formula; space group; functional; calculated absorption onset energy minus bandgap [eV]; E_onset (direct absorption, α = 10/μm) [eV]; direct absorption coefficient at 589 nm [per μm]; ideal PCE at 0.5 μm absorber thickness (direct transitions only) [%]
RaSiAs2; No. 122; r2SCAN+rVV10 shifted to the HSE06 gap; 0.78; 2.62; 1.5; 14.8